Simulation summary

Pd8PtAl2 [C2/m] | r2SCAN | electronic density of states N(EF) with SO coupling 0.74 per eV per atom
TiMn3Pt12 [P4/mmm, tetragonal] | r2SCAN | electronic density of states N(EF) with SO coupling 0.73 per eV per atom | E_coh with spin-orbit coupling 5.36 eV per atom
Mg2NiAu4 [I4/mmm, tetragonal] | r2SCAN | electronic density of states N(EF) with SO coupling 0.31 per eV per atom
LaPdSnGe [Cmcm, orthorhombic] | r2SCAN | electronic density of states N(EF) with SO coupling 0.38 per eV per atom
Pd15Sn4Sb [P4/mmm] | r2SCAN | electronic density of states N(EF) with SO coupling 0.18 per eV per atom
TaRhCu [Imm2, orthorhombic] | r2SCAN | electronic density of states N(EF) with SO coupling 0.57 per eV per atom | E_coh with spin-orbit coupling 5.89 eV per atom
Ta2VMo [P4/mmm, tetragonal] | r2SCAN | electronic density of states N(EF) with SO coupling 0.97 per eV per atom
Y6RuIr5 [Immm] | r2SCAN | electronic density of states N(EF) with SO coupling 0.30 per eV per atom | E_coh with spin-orbit coupling 5.98 eV per atom
Hf3NiPt2Zn3 [P-62m, hexagonal] | r2SCAN | electronic density of states N(EF) with SO coupling 0.53 per eV per atom | E_coh with spin-orbit coupling 4.88 eV per atom
TbReB4 [Pbam, orthorhombic] | r2SCAN | electronic density of states N(EF) with SO coupling 0.24 per eV per atom
Hf4NiZn [P4/mcc, tetragonal] | r2SCAN | electronic density of states N(EF) with SO coupling 1.18 per eV per atom | E_coh with spin-orbit coupling 5.25 eV per atom
WCo5Al4 [P4/mmm, tetragonal] | r2SCAN | electronic density of states N(EF) with SO coupling 0.25 per eV per atom | E_coh with spin-orbit coupling 4.91 eV per atom
ScHfFeRu [P4mm] | r2SCAN | electronic density of states N(EF) with SO coupling 0.79 per eV per atom | E_coh with spin-orbit coupling 5.56 eV per atom
YPd4Au3O12 [Im-3, cubic] | r2SCAN | electronic density of states N(EF) with SO coupling 0.44 per eV per atom
HoNiSn [Pnma] | r2SCAN | electronic density of states N(EF) with SO coupling 0.53 per eV per atom
YbCo5P3 [Pnma, orthorhombic] | r2SCAN | electronic density of states N(EF) with SO coupling 0.78 per eV per atom